Calculated properties

r2SCAN+rVV10 run on freestanding (011)-oriented Hf0.5Zr0.5O2 thin film 8 cation layers thick, cut from the ferroelectric orthorhombic Pca2_1 phase, P ∥ c, alt. Hf/Zr planes, O swapped for NH on both sides, 1 per side per 37 Å² (remark: not checked against measurements; the bare film is only metastable; it may have no barrier to the lower form; sensitive to the arrangement of H; only metastable) finished: ionisation potential shift relative to the clean slab (measured from the bulk valence band maximum, averaged over the two faces) = -0.10 eV